Calculated properties

Formula	System	Theory	Remark	Result
hydroxylated α-Al₂O₃(0001) slab carrying 15.3 bridging OH groups per square nanometer of surface	C atom (bonded to 3 H and C; one of 6 alike) of intact adsorbed Al(iBu)3, coverage 0.73 per nm²	r²SCAN ΔSCF on r²SCAN+rVV10 geometries	its lab check passed, but had no case like this	C 1s binding energy (referenced to the vacuum level of the adsorbate-free surface, calibrated to one measured line) 288.63 eV
bare Si0.5Ge0.5(100), with buckled dimers (p(2×2))	C atom (in C4H10AlO; bonded to 3 H and Al) of reacted AlMe2(OiPr) (split into C4H10AlO (on Ge and Si) and CH3 (on Si)), coverage 0.82 per nm²	r²SCAN ΔSCF on r²SCAN+rVV10 geometries	its lab check passed, but had no case like this; one random arrangement of the alloy; other products may be lower	C 1s binding energy (referenced to the vacuum level of the adsorbate-free surface, calibrated to one measured line) 288.87 eV
silanol-terminated SiO₂ (α-cristobalite, (101) face) with 4.9 single ≡Si–OH sites per nm²	C atom (in C6H18N3Ta; bonded to 3 H and N; one of 6 alike) of the adsorbed product of the step O-Ta(NMe2)4* + H → O-Ta(NMe2)3* + HNMe2 (earlier: Ta(NMe2)5 binds at O-H and loses NMe2 as HNMe2), coverage 0.61 per nm²	PBEsol ΔSCF on r²SCAN+rVV10 geometries	its lab check passed, but had no case like this; the product may have lower forms	C 1s binding energy (referenced to the vacuum level of the adsorbate-free surface, calibrated to one measured line) 291.03 eV
pristine Pt(111)	C atom (bonded to H, N and C, and to Pt of the surface; one of 2 alike) of intact adsorbed pyridine, coverage 0.94 per nm²	r²SCAN ΔSCF on r²SCAN+rVV10 geometries	its lab check passed, but had no case like this	C 1s core-level binding energy relative to EF (calibrated against one experimental peak) 284.94 eV
monoclinic HfO₂ (1̄11) surface after fluorination (18.3 × 10¹⁴ F atoms/cm²)	C atom (bonded to 2 H, C and Zn; C-C 1.53 Å, C-Zn 1.96 Å) of intact adsorbed ZnEt2, coverage 0.76 per nm²	HSE06 ΔSCF on r²SCAN+rVV10 geometries	its lab check passed, but had no case like this; the surface is metastable, as it has a lower form; a bond of the surface opens	C 1s binding energy (referenced to the vacuum level of the adsorbate-free surface, calibrated to one measured line) 289.68 eV
unterminated 4H-SiC(112̄0) surface	surface C atom (bonded to 3 Si, and to Si of the adsorbate; 0.1 Å above the adsorbate-free surface's top heavy atom) beside reacted SiMe3(NMe2) (split into C4H12NSi (on C and Si) and CH3 (on Si)), coverage 0.93 per nm²	PBEsol ΔSCF on r²SCAN+rVV10 geometries	its lab check passed, but had no case like this; other products may be lower	C 1s binding energy (referenced to the vacuum level of the adsorbate-free surface, calibrated to one measured line) 288.82 eV; C 1s core-level shift with respect to the substrate line 0.72 eV
O-precovered Ru(0001) (0.25 ML, hcp sites, 2×2)	C atom (bonded to 2 H, N and C) of intact adsorbed HNEtMe, coverage 0.99 per nm²	r²SCAN ΔSCF on r²SCAN+rVV10 geometries	its lab check passed, but had no case like this	C 1s core-level binding energy relative to EF (calibrated against one experimental peak) 285.41 eV
Si(100)-(2×1) with every dimer capped by one OH and one H, the OH groups aligned on one side of the row	C atom (in a molecule with no bond to the surface; bonded to 3 H and C) of intact adsorbed BuNH2, coverage 0.85 per nm²	r²SCAN ΔSCF on r²SCAN+rVV10 geometries	the surface is metastable, as it has a lower form	C 1s binding energy (referenced to the vacuum level of the adsorbate-free surface, calibrated to one measured line) 289.47 eV
O(2×1)/Mo(110) with threefold-hollow adsorption at θ_O = 0.5	C atom (in C11H19O2; bonded to 4 C; one of 2 alike) of reacted 2,2,6,6-tetramethyl-3,5-heptanedione (enol) (split into C11H19O2 (on Mo) and H (on O)), coverage 0.55 per nm²	RPBE ΔSCF on r²SCAN+rVV10 geometries	its lab check passed, but had no case like this; other products may be lower	C 1s core-level binding energy relative to EF (calibrated against one experimental peak) 285.50 eV
pristine Ir(111)	C atom (bonded to O and 2 C, and to Ir of the surface; C-O 1.44 Å, C-C 1.50 to 1.51 Å, C-surface Ir 2.18 Å; one of 2 alike) of intact adsorbed Ir(acac)3, coverage 0.63 per nm²	r²SCAN ΔSCF on r²SCAN+rVV10 geometries	its lab check passed, but had no case like this	C 1s core-level binding energy relative to EF (calibrated against one experimental peak) 285.10 eV
hydroxylated wurtzite ZnO(0001), with 5.6 bridging OH per nm²	C atom (in C2H5O; bonded to 2 H, O and C) of the adsorbed product of the step OH* + EtOH → OEt* + H2O, coverage 0.92 per nm²	r²SCAN ΔSCF on r²SCAN+rVV10 geometries	the slab has an unscreened polarization field; the slab's own field lowers the top's lines by roughly 0.2 eV against the substrate's; the product may have lower forms	C 1s binding energy (referenced to the vacuum level of the adsorbate-free surface, calibrated to one measured line) 289.90 eV
(111) facet of MgO, hydroxylated to 13.1 bridging OH per nm²	C atom (in C5H5MgO3; bonded to H and 2 C; C-C 1.36 to 1.50 Å) of the adsorbed product of the step O-Mg(C5H5)* + O3 → O-Mg(C5H5O3)* (earlier: MgCp2 binds at O-H and loses Cp as CpH), coverage 1.09 per nm²	r²SCAN ΔSCF on r²SCAN+rVV10 geometries	its lab check passed, but had no case like this; the product may have lower forms	C 1s binding energy (referenced to the vacuum level of the adsorbate-free surface, calibrated to one measured line) 286.89 eV
a-InGaZnO₄ with OH coverage of 6.9 nm⁻²	C atom (in C8H19N2Ta; bonded to 3 H and C; one of 5 alike) of the adsorbed product of the step O-H* + O-Ta(NtBu)(NEt2)2* → (O)2Ta(NtBu)(NEt2)* + HNEt2 (earlier: Ta(NtBu)(NEt2)3 binds at O-H and loses NEt2 as HNEt2), coverage 0.86 per nm²	r²SCAN ΔSCF on r²SCAN+rVV10 geometries	its lab check passed, but had no case like this; one small patch, and a learned potential made the glass; the surface is metastable, as it has a lower form; the product may have lower forms	C 1s binding energy (referenced to the vacuum level of the adsorbate-free surface, calibrated to one measured line) 288.87 eV
amorphous Ta2O5 with 4.7 OH per nm²	C atom (in C6H16HfN2; bonded to 3 H and C; one of 2 alike) of the adsorbed product of the step O-H* + O-Hf(NEtMe)3* → (O)2Hf(NEtMe)2* + HNEtMe (earlier: Hf(NEtMe)4 binds at O-H and loses NEtMe as HNEtMe), coverage 0.79 per nm²	PBEsol ΔSCF on r²SCAN+rVV10 geometries	its lab check passed, but had no case like this; one small patch, and a learned potential made the glass; the surface is metastable, as it has a lower form; the product may have lower forms	C 1s binding energy (referenced to the vacuum level of the adsorbate-free surface, calibrated to one measured line) 289.40 eV
clean β-Si₃N₄(0001) surface	C atom (in C5H5; bonded to H and 2 C; one of 4 alike) of reacted MgCp2 (split into C5H5Mg (on N and Si) and C5H5 (on Si)), coverage 0.67 per nm²	r²SCAN ΔSCF on r²SCAN+rVV10 geometries	its lab check passed, but had no case like this; the surface is metastable, as it has a lower form; other products may be lower	C 1s binding energy (referenced to the vacuum level of the adsorbate-free surface, calibrated to one measured line) 289.56 eV
bare Al(111)	C atom (in C5H5; bonded to H and 2 C; one of 4 alike) of the adsorbed product of the step CoCp2 → Co(C5H5)* + C5H5*, coverage 0.91 per nm²	PBEsol ΔSCF on r²SCAN+rVV10 geometries	its lab check passed, but had no case like this; the product may have lower forms	C 1s core-level binding energy relative to EF (calibrated against one experimental peak) 284.22 eV